Simulation summary

WC gives AlScB₂N₄ (Pm, No. 6) (remark: doubtful: it includes the strain energy of another functional's geometry) an AlBN₂–ScBN₂ mixing energy (Pmn21 endmembers as reference) of 143.8 meV atom⁻¹.